First-principles data

1. a-InGaZnO$_4$ (low density, 5.24 g/cc), O atom (bonded to 2 In and 2 Zn; 3.41 Å from the defect) at an O vacancy (charge +2; the missing O was bonded to 2 In, 1 Ga and 1 Zn; nearest metals Zn at 1.9 Å, Ga at 2.0 Å, In at 2.3 Å, In at 3.1 Å and In at 3.6 Å): DFT (r2SCAN) (remark: such values missed their lab check; a learned potential made the glass; includes a lasting rearrangement of the glass) C_Q(¹⁷O) -1.64 MHz, η$_Q$ 0.65
2. amorphous In-Zn oxide (In:Zn = 1:2), O atom (bonded to 1 In and 2 Zn; 2.83 Å from the defect) at interstitial H (charge -1; as a hydroxyl; nearest metals Zn at 2.4 Å, In at 2.4 Å, In at 2.8 Å, Zn at 3.0 Å and In at 3.0 Å): DFT (r2SCAN) (remark: such values missed their lab check; a learned potential made the glass; it may ionize in a larger cell; metals trap two of the electrons, and in HSE06 such forms are almost never as stable as charge +1) C_Q(¹⁷O) 5.11 MHz, η$_Q$ 0.27
3. amorphous In-Ga-Zn oxide (In:Ga:Zn = 1:3:6), O atom (bonded to 1 In, 1 Ga and 2 Zn; 3.09 Å from the defect) at an O vacancy (charge 0; the missing O was bonded to 1 Ga and 3 Zn; nearest metals Zn at 1.5 Å, Zn at 1.6 Å, Zn at 1.9 Å, Ga at 2.6 Å and Zn at 3.1 Å): HSE06 on r2SCAN geometries (remark: such values missed their lab check; a learned potential made the glass; includes a lasting rearrangement of the glass) C_Q(¹⁷O) -1.84 MHz
4. In-Ga-O in the amorphous phase (In:Ga at. ratio 3:1), O atom (bonded to 4 In; to 3 In without the defect; 2.84 Å from the defect) at interstitial H (charge -1; as H on metal; nearest metals In at 1.8 Å, In at 2.0 Å, Ga at 3.3 Å, Ga at 3.4 Å and Ga at 3.5 Å): DFT (r2SCAN) (remark: such values missed their lab check; a learned potential made the glass; usually not the lowest form at this charge; includes a lasting rearrangement of the glass) C_Q(¹⁷O) -1.61 MHz, η$_Q$ 0.66
5. amorphous phase of In-Ga-Zn-O with 3:2:1 cation stoichiometry, O atom (bonded to 1 In, 1 Ga and 1 Zn; 3.26 Å from the defect) at interstitial H (charge -1; as H on metal; nearest metals Zn at 1.8 Å, In at 1.9 Å, Ga at 2.9 Å, Zn at 3.1 Å and In at 3.1 Å): HSE06 on r2SCAN geometries (remark: such values missed their lab check; a learned potential made the glass; usually not the lowest form at this charge) C_Q(¹⁷O) 5.61 MHz
6. amorphous phase of In-Ga-Zn-O with 4:2:3 cation stoichiometry, O atom (bonded to 2 In and 1 Ga; to 2 In and 2 Ga without the defect; 2.04 Å from the defect) at an O vacancy (charge +2; the missing O was bonded to 2 In, 1 Ga and 1 Zn; nearest metals Zn at 2.0 Å, In at 2.3 Å, In at 2.4 Å, Ga at 2.5 Å and Ga at 2.7 Å): DFT (r2SCAN) (remark: such values missed their lab check; a learned potential made the glass) C_Q(¹⁷O) 5.07 MHz, η$_Q$ 0.20
7. Ga-Zn-O in the amorphous phase (Ga:Zn at. ratio 2:1), O atom (bonded to 1 Ga and 3 Zn; 2.96 Å from the defect) at an O vacancy (charge +2; the missing O was bonded to 1 Ga and 2 Zn; nearest metals Ga at 1.9 Å, Zn at 2.9 Å, Ga at 2.9 Å, Zn at 3.0 Å and Zn at 3.1 Å): DFT (r2SCAN) (remark: such values missed their lab check; a learned potential made the glass) C_Q(¹⁷O) 4.61 MHz, η$_Q$ 0.84
8. amorphous In-Ga-Zn oxide (In:Ga:Zn = 3:1:2), O atom (bonded to 4 In at 2.10 to 2.24 Å), defect-free, quenched sample 4: LAK on r2SCAN geometries (remark: such values missed their lab check; a learned potential made the glass; the sign means little, as η is near 1) C_Q(¹⁷O) 1.49 MHz
9. non-crystalline In$_2$O$_3$, O atom (bonded to 4 In; 3.73 Å from the defect) at an O vacancy holding two H (charge 0; as two H on metals; the missing O was bonded to 4 In; nearest metals In at 2.0 Å, In at 2.2 Å, In at 2.3 Å, In at 2.6 Å and In at 3.7 Å): HSE06 on r2SCAN geometries (remark: such values missed their lab check; a learned potential made the glass) C_Q(¹⁷O) -3.15 MHz
10. Ga-Zn-O in the amorphous phase (Ga:Zn at. ratio 1:5), O atom (bonded to 1 Ga and 3 Zn; 2.82 Å from the defect) at an O vacancy (charge 0; the missing O was bonded to 4 Zn; nearest metals Zn at 1.5 Å, Zn at 1.6 Å, Zn at 2.3 Å, Zn at 2.4 Å and Zn at 3.6 Å): DFT (r2SCAN) (remark: such values missed their lab check; a learned potential made the glass) C_Q(¹⁷O) -3.21 MHz, η$_Q$ 0.66
11. amorphous In-Ga-Zn oxide (In:Ga:Zn = 2:3:1), O atom (bonded to 1 In, 2 Ga and 1 Zn; 2.69 Å from the defect) at an O vacancy holding one H (charge +1; as H on metal; the missing O was bonded to 1 In and 2 Ga; nearest metals Ga at 1.7 Å, In at 2.0 Å, Ga at 2.8 Å, Ga at 2.9 Å and Ga at 3.3 Å): LAK on r2SCAN geometries (remark: such values missed their lab check; a learned potential made the glass) C_Q(¹⁷O) 3.16 MHz
12. Ga-Zn-O in the amorphous phase (Ga:Zn at. ratio 1:1), O atom (bonded to 4 Zn; 3.54 Å from the defect) at an O vacancy (charge +2; the missing O was bonded to 1 Ga and 2 Zn; nearest metals Ga at 1.8 Å, Zn at 2.1 Å, Zn at 2.2 Å, Ga at 3.2 Å and Zn at 3.5 Å): DFT (r2SCAN) (remark: such values missed their lab check; a learned potential made the glass) C_Q(¹⁷O) -2.20 MHz, η$_Q$ 0.47
13. amorphous phase of In-Ga-Zn-O with 2:1:1 cation stoichiometry, O atom (neighbours Zn at 1.90 Å (which has 4 O), Zn at 1.96 Å (4 O), In at 2.15 Å (5 O), In at 2.51 Å (6 O); 2.7 Å from the defect) at an O vacancy holding one H (charge +1; as H on metal; the missing O was bonded to 3 In and 1 Zn; nearest metals In at 1.9 Å, In at 2.5 Å, Zn at 2.6 Å, In at 2.7 Å and In at 3.3 Å): DFT (r2SCAN) (remark: such values missed their lab check; a learned potential made the glass; includes a lasting rearrangement of the glass) C_Q(¹⁷O) -1.29 MHz, η$_Q$ 0.30
14. amorphous phase of In-Ga-Zn-O with 1:1:4 cation stoichiometry, O atom (bonded to 1 Ga and 3 Zn at 1.86 to 2.08 Å), defect-free quenched configuration #4: DFT (r2SCAN) (remark: such values missed their lab check; a learned potential made the glass) C_Q(¹⁷O) -2.87 MHz, η$_Q$ 0.17
15. amorphous phase of In-Ga-Zn-O with 1:3:2 cation stoichiometry, O atom (bonded to 2 Ga and 1 Zn; 2.76 Å from the defect) at an O vacancy (charge +2; the missing O was bonded to 1 In and 2 Ga; nearest metals Ga at 2.3 Å, In at 2.3 Å, Ga at 2.8 Å, Ga at 3.2 Å and Ga at 3.2 Å): HSE06 on r2SCAN geometries (remark: such values missed their lab check; a learned potential made the glass) C_Q(¹⁷O) 6.15 MHz
16. amorphous Ga2O3, O atom (bonded to 3 Ga; 3.69 Å from the defect) at interstitial H (charge -1; as H on metal; nearest metals Ga at 1.7 Å, Ga at 1.8 Å, Ga at 2.6 Å, Ga at 3.2 Å and Ga at 3.4 Å): HSE06 on r2SCAN geometries (remark: such values missed their lab check; a learned potential made the glass; usually not the lowest form at this charge) C_Q(¹⁷O) 5.18 MHz